Calculations on CdLi2GeS2Se2 [No. 5] with PET-OMAD-S (machine-learned potential) yield an arithmetic mean of the Voigt and Reuss shear moduli of 16.16 GPa, a Hill Young's modulus E_H of 42.65 GPa, a Poisson's ratio (Hill) of 0.320, a longitudinal sound speed in the polycrystalline material of 3.945 km/s, an aggregate shear-wave velocity V_S of 2.030 km/s and a Θ_D (elastic) of 240.5 K.
Calculations on HgLaAsO [No. 129] with rMGGAC yield a hole effective mass (harmonic mean over directions) of 0.375 m_0.
In experiments on NiLa2Ge3 (AlB2-derived hexagonal, P6/mmm), the band gap is 0 eV (a metal, no gap). Calculations on NiLa2Ge3 [No. 25] with DFT-PBEsol yield a calculated energy band gap of 0.00 eV.
With SevenNet-0 (machine-learned potential), we obtain for CoRhYP2 [No. 119] (remark: not the ground state) a formation enthalpy of -1.05 eV per atom.